Computed values

Q: What does linear response in r²SCAN give for C3 Ga2 V5 (space group #166)?
A: The electron-phonon coupling λ is 0.27.

Q: What does DFT (r2SCAN) give for a Bi2 La1 Mg2(101̄2) slab (space group #164)?
A: The work function is 3.6 eV.